| Compound | Space group | Case | Method | Remark | Result |
|---|---|---|---|---|---|
| TiCuB | Cmcm, orthorhombic | C incorporated on the B sublattice (C_B), 1-in-10 replacement | hybrid DFT (HSE06) | - | density of states N(E) averaged over approximately EF ± 0.4 eV 0.202 states/eV per atom |
| Zr₂Mo₂C₃ | P-1, triclinic | B incorporated on the C sublattice (B_C) (next to 3 Mo and 3 Zr), 1-in-15 replacement | HISS | - | density of states N(E) averaged over approximately EF ± 0.4 eV 0.347 states/eV per atom |
| ordered HfSb₀.₅As₀.₂₅P₀.₂₅ | P-3m1, trigonal | neutral As-on-P antisite defect (As_P), 32-atom simulation cell | hybrid DFT (HSE06) | - | density of states N(E) averaged over approximately EF ± 0.4 eV 0.201 states/eV per atom |
| Ta₃Al | Pm-3n, cubic | Zr incorporated on the Ta sublattice (Zr_Ta), 1-in-24 replacement | r2SCAN+rVV10 | - | density of states N(E) averaged over approximately EF ± 0.4 eV 1.119 states/eV per atom |
| NbMo₄Pt₂Cu | P-4m2, tetragonal | - | DFT (r2SCAN) | - | density of states N(E) averaged over approximately EF ± 0.4 eV 0.723 states/eV per atom |
| Y5Si3 | Fmmm | Al substituting for Si (10-fold site), 1 in 12 | optB88-vdW | - | density of states N(E) averaged over approximately EF ± 0.4 eV 1.095 states/eV per atom |
| CaSb2 | Fddd | Ga substituting for Sb (next to 4 Ca and 8 Sb), 1 in 16 | DFT (r2SCAN) | doubtful | density of states N(E) averaged over approximately EF ± 0.4 eV 0.304 states/eV per atom |
| Ta2WPt | Ama2 | - | BEEF-vdW | - | density of states N(E) averaged over approximately EF ± 0.4 eV 1.010 states/eV per atom; ΔH_mix relative to W₃Pt (Pm-3n) and Ta₃Pt (Pm-3n) -6.745 meV/atom |
| Ba₂Ag₄Zn₃Ga | C222, orthorhombic | - | SG4 | - | density of states N(E) averaged over approximately EF ± 0.4 eV 0.522 states/eV per atom |
| TaNb₂WSe₈ | Imm2, orthorhombic | neutral vacancy on the Se sublattice (V_Se) (site 2 of 4), 24-atom simulation cell | rVV10 | doubtful: the cell's symmetry or starting geometry may have kept it from a lower structure | density of states N(E) averaged over approximately EF ± 0.4 eV 0.474 states/eV per atom |
| PtTiNb2S8 | P3m1 | W substituting for Nb (site 2 of 2), 1 in 8 | HISS | - | density of states N(E) averaged over approximately EF ± 0.4 eV 0.264 states/eV per atom |
| Y₂Zn₂Al | P4/mbm, tetragonal | - | r2SCAN+SOC | - | density of states N(E) averaged over approximately EF ± 0.4 eV 0.768 states/eV per atom |
| InGeGaTe3 | P3m1 | - | hybrid DFT (HSE06) | - | density of states N(E) averaged over approximately EF ± 0.4 eV 0.331 states/eV per atom |
| Ca₄AuAg₂In | R-3m, rhombohedral | Y incorporated on the Ca sublattice (Y_Ca) (14-fold site), 1-in-16 replacement | HSE03 | - | density of states N(E) averaged over approximately EF ± 0.4 eV 0.500 states/eV per atom |
| HfWSi₂C₄ | P3m1, trigonal | - | WC | - | density of states N(E) averaged over approximately EF ± 0.4 eV 0.357 states/eV per atom |
| ordered MoGe₀.₅Si₁.₅ | P4mm, tetragonal | - | TPSS | - | density of states N(E) averaged over approximately EF ± 0.4 eV 0.136 states/eV per atom |
| Ti₃MoC₃ | Cmcm, orthorhombic | - | DFT (LDA) | - | density of states N(E) averaged over approximately EF ± 0.4 eV 0.366 states/eV per atom |
| MgLa2Rh4Si3 | P-4m2 | neutral Si vacancy (5-fold site), 30-atom cell | DFT (r2SCAN) | - | density of states N(E) averaged over approximately EF ± 0.4 eV 0.512 states/eV per atom |
| La₂IrGe₃ | P6/mmm, hexagonal | K incorporated on the La sublattice (K_La) (next to 12 Ge), 1-in-8 replacement | DFT-PBEsol | - | density of states N(E) averaged over approximately EF ± 0.4 eV 0.460 states/eV per atom |
| La₂AgZn₄Ge₃ | P-4m2, tetragonal | - | r2SCAN+SOC | - | density of states N(E) averaged over approximately EF ± 0.4 eV 0.260 states/eV per atom |
| YZn₂Al₂ | I4/mmm, tetragonal | In incorporated on the Al sublattice (In_Al), 1-in-10 replacement | HSEsol | - | density of states N(E) averaged over approximately EF ± 0.4 eV 0.219 states/eV per atom |
| PtNi2Al3 | Pmmm | Si substituting for Al (next to 6 Al, 6 Ni and 2 Pt), 1 in 12 | DFT (r2SCAN) | - | density of states N(E) averaged over approximately EF ± 0.4 eV 0.382 states/eV per atom |
| TiMo₃ | Cmmm, orthorhombic | - | hybrid DFT (HSE06) | - | density of states N(E) averaged over approximately EF ± 0.4 eV 0.634 states/eV per atom |
| Mo₆PtAl | P-4m2, tetragonal | - | OFR2 | - | density of states N(E) averaged over approximately EF ± 0.4 eV 0.765 states/eV per atom |